Simulation summary

[r2SCAN+U] Ni2FeTi3(PO4)6 (R3): energy above the convex hull = 29 meV atom⁻¹, calculated density = 3.41 g/cm^3